Simulation summary

orthorhombic Au2GaPb2 (Cmc2_1)
functional: DFT-r2SCAN
mean atomic volume: 25.8 Å³ per atom

Ag2HgGeSe4 (Pmn21), +2% biaxial strain in the (001) plane
functional: N12
mean atomic volume: 27.0 Å³ per atom

monoclinic AgGe2SnTe4 (P2/m), ε_[010] = -0.75%, uniaxial
functional: DFT-r2SCAN
mean atomic volume: 27.1 Å³ per atom

rhombohedral CeFN (R-3m)
functional: r²SCAN+D3(BJ)
mean atomic volume: 14.3 Å³ per atom